Computed values

## C₆HfN₂Zr₇ (C2/m)
r2SCAN+rVV10 results
remark: doubtful: it includes the strain energy of another functional's geometry
ΔEf: -1.4 eV/atom

## η2-AlCu
WC results
remark: doubtful: it includes the strain energy of another functional's geometry
ΔEf: -0.2 eV/atom
lab value: formation enthalpy -39.9 kJ/mol (η2)

## ordered Cd₀.₅Zn₀.₅O (P3m1)
PBEsol+D3(BJ) results
remark: doubtful: it includes the strain energy of another functional's geometry
ΔEf: -1.2 eV/atom

## AlGaIn₆Se₈ (P-42m)
GGA-PBE results
remark: doubtful: it includes the strain energy of another functional's geometry
ΔEf: -0.5 eV/atom

## Bi₂CaMg₂ (P-3m1)
PET-OMAD-S (machine-learned potential) results
ΔEf: -0.6 eV/atom

## BiSbSeTe₂ (R3m)
PET-OMat-S+D3(BJ) (machine-learned potential) results
ΔEf: -0.2 eV/atom

## In2AlPSb2 (Cm)
GGA-PBEsol results
ΔEf: -0.2 eV/atom

## ordered Zr₀.₅Ti₀.₅Si (Pmn2₁)
optB88-vdW results
remark: doubtful: it includes the strain energy of another functional's geometry
ΔEf: -0.8 eV/atom

## NbSe₈TaV₂ (P-1)
optB88-vdW results
remark: doubtful: it includes the strain energy of another functional's geometry
ΔEf: -0.7 eV/atom

## rocksalt titanium nitride
GGA-PBEsol results
ΔEf: -2.0 eV/atom
lab value: formation enthalpy -336.8 kJ/mol (NaCl type, 298 K)

## NaMg4LaBi4 (P2/m)
GGA-PBE results
ΔEf: -0.5 eV/atom

## FN₂RbW (P4/mmm)
LDA results
ΔEf: -1.0 eV/atom

## PbTiO₃ (lead titanate) (I4/mcm)
RPBE results
ΔEf: -2.2 eV/atom
lab value: PbTiO3 (tetragonal, P4mm): formation enthalpy -1145.2 kJ/mol, or -2.3738 eV/atom (298 K)

## O₄Pb₃Sn, two-dimensional crystal
GGA-PBE results
remark: doubtful: it includes the strain energy of another functional's geometry
ΔEf: -1.1 eV/atom

## AsHf₂Ni₈P₃ (Amm2)
PET-OMat-S (machine-learned potential) results
ΔEf: -0.7 eV/atom

## InMo₃Se₃ (P6₃/m)
RPBE results
remark: doubtful: it includes the strain energy of another functional's geometry
ΔEf: -0.4 eV/atom

## MoSSeTe₂W, two-dimensional crystal
r²SCAN results
ΔEf: -0.4 eV/atom

## Cs₂SiF₆ (cesium hexafluorosilicate) (Fm-3m)
LAK results
ΔEf: -3.4 eV/atom
lab value: formation enthalpy -2801 kJ/mol (298 K)

## C₃NbTa₂ (C2/m)
PW91 results
remark: doubtful: it includes the strain energy of another functional's geometry
ΔEf: -0.7 eV/atom

## Sn2Ge2S3Te (Pm)
rev-vdW-DF2 results
ΔEf: -0.4 eV/atom

## cesium tin(IV) iodide double perovskite
LDA results
ΔEf: -1.6 eV/atom

## GaGe₄InSc₂Te₁₀ (P3m1)
PET-OMat-S (machine-learned potential) results
remark: doubtful: it includes the strain energy of another functional's geometry
ΔEf: -0.4 eV/atom

## PdP₂ (palladium diphosphide) (C2/c)
r²SCAN results
ΔEf: -0.5 eV/atom

## scacchite (manganese(II) chloride) (R-3m)
LDA results
remark: not the ground state; doubtful: it includes the strain energy of another functional's geometry
ΔEf: -1.0 eV/atom
lab value: formation enthalpy -481.3 kJ/mol (hexagonal)

## AlCoNiRh₂Ti₃ (Amm2)
GGA-PBEsol results
ΔEf: -0.6 eV/atom

## KMnS₂ (C2/c)
SevenNet-0 (machine-learned potential) results
ΔEf: -0.9 eV/atom

## Ge₂HfPt (Pmn2₁)
MACE-MPA-0 (machine-learned potential) results
ΔEf: -0.5 eV/atom

## Br₆CsRbTe (F-43m)
GGA-PBE results
ΔEf: -1.2 eV/atom

## GeHf₂O₆ (C222)
GGA-PBEsol results
ΔEf: -2.6 eV/atom

## ordered PtGe₀.₅Si₀.₅ (Pmn2₁)
LDA results
ΔEf: -0.6 eV/atom

## Al₂GaInO₆ (Cm)
LDA results
remark: doubtful: it includes the strain energy of another functional's geometry
ΔEf: -2.6 eV/atom

## TiO₂ (titanium dioxide) (P3₁21)
WC results
remark: doubtful: it includes the strain energy of another functional's geometry
ΔEf: -3.0 eV/atom
lab value: TiO2 (phase not stated): formation enthalpy -944 kJ/mol (298 K)